{"compound": "CH3 on Si-terminated CoSi2(111) with a preadsorbed CO density of 3.6 × 10¹⁴ cm⁻²", "system": "1.12 nm² of surface per periodic cell", "method": "rev-vdW-DF2", "nearest surface Si distance from adsorbate C [Å]": 1.90, "d(C–H) in the adsorbate [Å]": 1.10}